Interstitial Ti in Si (silicon) (charge +2, spin 1, about C3v symmetry, nucleus: Si with 4 Si at 2.35 to 2.42 Å and 1 Ti at 2.81 Å, 2.81 Å from the atom with the most spin, mean of 3 alike) was studied in DD-PBE0 on HSE06 geometries (remark: the isotropic part lacks core polarization), where its isotropic ²⁹Si hyperfine parameter A_iso equals -2.28 MHz and its ²⁹Si dipolar hyperfine coupling T (A∥ = a_iso + 2T) equals -5.24 MHz.
the reaction VOF(g) → VF(g) + O(g) was studied in ωB97M-V//ωB97X-D3(BJ) (remark: not checked against measurements; unsure, as CCSD(T) disagrees), where its bond dissociation energy D_0 equals 6.28 eV.
an isolated neutral Tc–Pt atom pair (spin treatment: unrestricted, state: lowest found) was studied in scalar-relativistic Hartree-Fock (remark: unlike r2SCAN's), where its number of spin-up minus spin-down electrons with the atoms 0.6 Å apart equals 5, its number of spin-up minus spin-down electrons with the atoms 1 Å apart equals 5 and its number of spin-up minus spin-down electrons with the atoms 1.2 Å apart equals 3.
the coincidence interface of Rh(111) with Si-terminated 3C-SiC(111) (commensurate 4:3 interface supercell, rotated 30°, SiC strained 0.7%/0.7%) was studied in r2SCAN+rVV10 (remark: the same calculation in r2SCAN missed its lab check; an idealized interface; its electronic or magnetic state is unsure), where its adhesion energy equals 4.98 J/m².
Within r2SCAN, an O vacancy (charge +1; the missing O was bonded to 3 In and 1 Zn; nearest metals In at 2.1 Å, Zn at 2.2 Å, In at 2.3 Å, In at 2.5 Å and Ga at 3.3 Å) in a-In–Ga–Zn–O with cation ratio In:Ga:Zn = 2:1:1 (remark: not checked against measurements; a learned potential made the glass; it may ionize in a larger cell; this form is never the stable one in HSE06) is found to have a standard deviation of the full EPR spectrum due to In, Ga and H hyperfine splittings of 208.7 mT, a standard deviation of the full EPR spectrum due to In, Ga and H hyperfine splittings excluding the largest-contributing nucleus of 138.5 mT and a fractional spin participation ratio in a supercell of approximately 170 atoms of 0.129.
Within PW6B95-D3(BJ)//ωB97X-D3(BJ), the gas-phase silylation SiH2I2 + Si2H6 → SiH3SiHI2 + SiH4 (remark: not checked against measurements) is found to have an enthalpy of activation at 298 K (singlet pathway, from separated reactants) of 217.0 kJ mol⁻¹.
the gas-phase ion-pair formation e⁻ + ScCl2(NEtMe) → ScCl(NEtMe)⁺ + Cl⁻ + e⁻ was studied in PBE0-D3(BJ)//ωB97X-D3(BJ) (remark: not checked against measurements), where its Eth (thermochemical, 0 K) equals 7.48 eV.
A C atom (in C5H7O2; bonded to O and 2 C; one of 2 alike) of reacted acetylacetone (enol) (split into C5H7O2 (on Zn) and H (on O)) on hydroxylated wurtzite ZnO(0001), with 5.6 bridging OH per nm² (coverage 0.92 per nm²) was studied in r2SCAN ΔSCF on r2SCAN+rVV10 geometries (remark: not checked against measurements; the slab has an unscreened polarization field; other products may be lower), where its initial-state part of the C 1s shift (relative to C bonded to O and 2 C in gaseous Hacac, 1.25, 1.43 and 1.50 Å from its heavy neighbours) equals -0.75 eV.
a slab model of the orthorhombic Pca21 Hf₀.₅Zr₀.₅O₂ (001) surface (free-standing, 6 cation layers) (H₂O coverage of 3 per 26 Å² on each side, polar axis along [001], Hf and Zr on alternating planes, faces identified by the as-cut polarization) was studied in r2SCAN+rVV10 (remark: not checked against measurements; the film left that phase as it relaxed, and what it became depends on the search), where its cation layer 1–2 spacing (numbering from the +P face) equals 2.535 Å, its cation layer 2–3 spacing (numbering from the +P face) equals 2.525 Å, its cation layer 3–4 spacing (numbering from the +P face) equals 2.532 Å, its cation layer 4–5 spacing (numbering from the +P face) equals 2.526 Å and its cation layer 5–6 spacing (numbering from the +P face) equals 2.534 Å.
Ta in Im-3m (in shear on (110) along [1-10], other stresses relaxed) was studied in r2SCAN, where its length of the most stretched Ta–Ta bond at 0% shear strain equals 3.303 Å, its length of the most stretched Ta–Ta bond at 1.4% shear strain equals 3.326 Å, its length of the most stretched Ta–Ta bond at 3.5% shear strain equals 3.362 Å, its length of the most stretched Ta–Ta bond at 7% shear strain equals 3.421 Å, its length of the most stretched Ta–Ta bond at 8.8% shear strain equals 3.450 Å and its length of the most stretched Ta–Ta bond at 9.6% shear strain equals 3.464 Å.
An O atom (bonded to 1 In and 2 Ga; 3.98 Å from the defect) at interstitial H (charge -1; as H on metal; nearest metals Ga at 1.7 Å, Zn at 1.7 Å, Ga at 3.0 Å, In at 3.3 Å and Ga at 3.4 Å) in amorphous InGaZnO₄ was studied in r2SCAN (remark: not checked against measurements; a learned potential made the glass; the structure isn't a minimum in HSE06; usually not the lowest form at this charge; without the cell's charged background, about 0.2 eV higher per unit of positive charge; with the core hole its sign may differ), where its initial-state contribution to the O 1s binding energy shift from the average over O atoms in the defect-free film equals -0.07 eV and its initial-state oxygen 1s core-electron binding energy minus that of the same atom without the defect equals -0.32 eV.
The reaction SiH4(g) → SiH3* + H* (dissociative adsorption; SiH3 goes to the N atom and H to the Al atom) at two bonded surface atoms (bare Al and bare N) on clean AlN(101̄0) surface (1.23 nm² surface cell) was studied in RPBE//r2SCAN+rVV10 (remark: not checked against measurements), where its E_ads before reaction (negative = bound) equals -0.07 eV and its reaction energy from separated reactants to product equals -1.75 eV.
the reaction Ti(N(CH3)2)2* → Ti(N(CH3)2)* + N(CH3)2* on Al-terminated Al3Ti(110) was studied in rev-vdW-DF2 (remark: this method missed its lab check), where its energy barrier for the surface reaction from the adsorbed initial state equals 1.03 eV.
Within ωB97M-V//ωB97X-D3(BJ), the gas-phase dissociative electron attachment e⁻ + AcOnBu → nBu⁻ + OAc (parent molecule: butyl acetate) (remark: not checked against measurements) is found to have an Eth (thermochemical, 0 K) of 3.89 eV.
Within PBE0-D3(BJ)//ωB97X-D3(BJ), the gas-phase dissociative ionization e⁻ + SiCl3(NEt2) → SiCl2(NEt2) + Cl⁺ + 2 e⁻ (remark: not checked against measurements) is found to have an Eth (thermochemical, 0 K) of 17.60 eV.
adsorption system of HCl on hydroxylated HfO₂(001) (monoclinic phase), 7.6 bridging OH nm^-2 (coverage 0.95 per nm², reacted: split into Cl (on Hf) and H (on O), 1 Cl-H bond opened) was studied in RPBE-D3//r2SCAN+rVV10 (remark: not checked against measurements; other products may be lower), where its reaction energy for chemisorption from the gas, with reaction at the surface (negative = exothermic) equals -1.23 eV.